Simulation summary

MACE-MPA-0 (machine-learned potential) predicts that CoMnNiS$_4$ (Imma) has a volume of 15 Å³ per atom.
WC gives CoNi$_2$Cu$_2$ (I4/mmm) (remark: doubtful: it includes the strain energy of another functional's geometry) a formation energy of 0.1 eV per atom.
PBEsol+D3(BJ) predicts that ordered Ge$_{0.5}$Si$_{0.5}$O$_2$ (C222$_1$) (+2% biaxial strain parallel to (001)) has an energy relative to the unstrained cell of 0.982 meV/atom and a mean in-plane stress, positive in tension of 1.032 GPa.
PBEsol0 gives nickel germanate (Fd$\bar{3}$m) (+1.5% biaxial strain parallel to (001)) a calculated band gap of 4.3 eV.
TPSS predicts that Bi$_2$CoAlO$_6$ (R3) has a calculated smallest direct gap of 1.167 eV.
DFT (PBE) gives Sc$_2$InN$_3$ (C2/m) a density of 5.672 g/cm³, a mean distance to the nearest neighbour of 2.257 Å, a lattice constant a of 16.78 Å, a lattice constant b of 3.253 Å, a lattice constant c of 5.596 Å and a β of the conventional cell of 108.9 °.
DFT (PBEsol) predicts that ordered Sn$_{0.125}$Ge$_{0.75}$Si$_{0.125}$ (P3m1) (uniaxial [0001] strain of +1.5%) has a mean transverse strain of -0.255 %.
DFT (r2SCAN) predicts that Al$_2$B$_3$N$_3$P$_2$ (Cm) has a hole mass (harmonic mean over directions) of 0.433 m_e.
MACE-MPA-0 (machine-learned potential) predicts that gallium antimonide (I$\bar{4}$m2) has a volume of 24 Å³ per atom.
DFT (PBE) gives bcc iron an elastic constant C12 of 151.2 GPa, an elastic constant C44 of 106.7 GPa and a largest spin moment on one atom of 2.206 μB. Experimentally, Fe (Im-3m) has a C12 of 135 GPa (bcc), a C44 of 116 GPa (α (ferrite), single crystal) and an ordered moment of 2.175 μB (α, for Fe, 300 K, spin moment).
r2SCAN+D3(BJ) gives AlBN$_2$ (Imm2) (uniaxial [010] strain of +1.6%) a calculated band gap of 2.9 eV.
PBE+D3(BJ) predicts that Ti$_2$VS$_2$Se$_4$ (P3m1) (uniaxial [1$\bar{1}$00] strain of -0.75%) has a calculated band gap of 0.0 eV.
DFT (PBEsol) predicts that Ni3Al (Fm-3m) (at 3 GPa) has a lattice constant a of 5.569 Å, a density of 7.808 g/cm³, a mean distance to the nearest neighbour of 2.412 Å, a shortest distance from Al to its first shell of neighbours of 2.412 Å, a longest distance from Al to its first shell of neighbours of 2.412 Å and a change in volume of -1.446 %. Experiment gives Ni3Al (Pm-3m) at ambient pressure a density of 7.5 g/cm³.
PW91 predicts that WMoO6 (P4/mmm) (P4/mmm order with 67% unlike pairs) (remark: doubtful: it includes the strain energy of another functional's geometry) has an energy relative to the Fm-3m order of -1.758 meV/atom.
hybrid DFT (HSE06) gives Cd4Mn2Se3Te3 (Pm) (-3.6% biaxial strain in the (001) plane, other dimensions held) a largest spin moment on one atom of 4.474 μB.
rev-vdW-DF2 predicts that PbSiCSn (P3m1) has a density of states within about 0.4 eV of the Fermi level of 0.341 states/eV per atom.
PBE+D3(BJ) predicts that ordered Hf$_{0.5}$Zr$_{0.5}$S$_2$ (P$\bar{3}$m1) (uniaxial [1$\bar{1}$00] strain of -1.6%) has a lowest optical phonon at the zone centre (negative if imaginary) of 29.79 cm⁻¹, a mean electronic relative permittivity of 9.854 and a long-wavelength refractive index (mean over directions) of 3.139.
DFT (PBE) gives La$_2$FeAlO$_6$ (P4/mmm) (at 5 gigapascals) a density of states within about 0.2 eV of the Fermi level of 0.256 states/eV per atom and a spin polarisation near the Fermi level of -57.20 %.
DFT-LDA gives a sheet of Cd3ZnBr8 an electron effective mass of 0.32 electron masses.
PET-OMat-S (machine-learned potential) predicts that TiSnSe4 (Cmmm) has a formation energy of -0.5 eV per atom.
DFT (PBE) gives chalcopyrite CdSiAs2 (I-42d) (+1.5% biaxial strain in the (001) plane) a lattice constant a of 6.069 Å, a lattice constant c of 10.89 Å, a density of 4.807 g/cm³, a mean distance to the nearest neighbour of 2.475 Å, a shortest distance from As to its first shell of neighbours of 2.402 Å and a longest distance from As to its first shell of neighbours of 2.696 Å. When unstrained CdSiAs2 (chalcopyrite, I-42d) is measured, a = 5.884, c = 10.882 Å (298 K) and the density is 5.12 g/cm³ (298 K, X-ray).
DFT (PBEsol) gives LiCd (P4/mmm) (on the lattice of LiZn) a mean distance to the nearest neighbour of 2.625 Å and a mean distance from the Cd site to its 8 nearest neighbours of 2.625 Å.
DFT-LDA gives Au$_4$PbSiP$_2$Sb$_2$ (Amm2) a density of states within about 0.2 eV of the Fermi level of 0.338 states/eV per atom.
DFT (r2SCAN) gives Mn$_3$Co$_3$AsP$_2$ (P$\bar{6}$2m) (sheared by +6.75% between the [1$\bar{1}$00] and [11$\bar{2}$0] axes) a magnetic moment of 1.1 μB per atom.